Calculated properties

Calculations on HfCr2C2 (space group R-3m) with GGA-PBEsol yield a mean density of states in a window of roughly ±0.2 eV centred on EF of 0.810 states/eV per atom.
Calculations on In7Te (space group Fm-3m) (+1.6% [111] uniaxial strain) with HSE12s+SOC (remark: doubtful) yield a mean density of states in a window of roughly ±0.2 eV centred on EF of 0.406 states/eV per atom.
Calculations on MoB (space group I41/amd) (at 6 GPa) with SCAN+rVV10 yield a mean density of states in a window of roughly ±0.2 eV centred on EF of 0.297 states/eV per atom.
Calculations on Hf2Ni3Si4 (space group P-3m1) with LDA (VWN) yield a mean density of states in a window of roughly ±0.2 eV centred on EF of 0.358 states/eV per atom.
Calculations on Mo2TiSi2C5 (space group P3m1) with MS1 yield a mean density of states in a window of roughly ±0.2 eV centred on EF of 0.512 states/eV per atom.
With GGA-PBEsol, we obtain for Mo2CrRuN4 (space group P-3m1) a mean density of states in a window of roughly ±0.2 eV centred on EF of 0.684 states/eV per atom.
With HSEsol, we obtain for NbWMo2Rh2 (space group Imm2) a mean density of states in a window of roughly ±0.2 eV centred on EF of 0.594 states/eV per atom.
With OFR2, we obtain for WAu3 (space group Pmmn) (+1.5% [010] uniaxial strain) a mean density of states in a window of roughly ±0.2 eV centred on EF of 1.068 states/eV per atom, a strain energy per atom of 1.224 meV per atom and a uniaxial tensile stress (negative in compression) of 1.622 GPa.